Simulation summary

Compound, System, Method, Remark, Zero-point correction to the co-adsorption energy of both molecules before reaction [eV]
α-cristobalite SiO2(101) surface with 4.9 single silanol groups/nm², "reaction O-Zr(NEtMe)3* + H2O + H2O → O-Zr(NEtMe)2(OH)* + HNEtMe + H2O (co-reactant's ligand exchange; following O-H* + Zr(NEtMe)4 → O-Zr(NEtMe)3* + HNEtMe; the grafted Zr is bonded to one O and one OH of the surface), computational cell spanning 1.63 nm^2", r²SCAN+rVV10, -, 0.22
"a-Si2N2O (1.7 NH2 nm⁻², 3.4 OH nm⁻², 3.4 NH nm⁻²)", "etch step (*NH)2(*O)Si(OH) + HF(g) + NH3(g) → (*NH)2(*O)SiF + H2O(g) + NH3(g) (HF replacing OH, with NH3 as the proton's relay), Si site, starting coordination 2 O (1.62, 1.66 Å) + 2 N (1.70, 1.73 Å), rupture of the 1.62 Å bond, lateral cell area 1.18 nm²", r²SCAN+rVV10, "a proton is already shared or passed in the adsorbed state; one patch of a glass that a learned potential made; one site of one small amorphous model; the surface is metastable, as it has a lower form", 0.22